DFT results

compound & symmetry & method & volume per atom [A^3/atom] \\
\hline
VMo$_7$S$_{16}$ & P$\bar{6}$m2, No. 187 & r2SCAN+rVV10 & 18 \\
CaLa$_2$Bi$_2$ & I4/mmm, No. 139 & r²SCAN & 35 \\
Sc$_2$ThN$_3$ & P$\bar{3}$m1, No. 164 & r²SCAN & 13 \\
Sm2Pd2Cd & P4/mbm & r2SCAN+rVV10 & 22 \\